| Crystal | Space group | Functional | Remark | Hole mass (harmonic mean over directions) [m_e] |
|---|---|---|---|---|
| CsRbLi2Te2 | P4mm | OFR2 | - | 0.774 |
| Ba₂GaO₆Ta | Fm3̄m | mBJ | doubtful | 1.443 |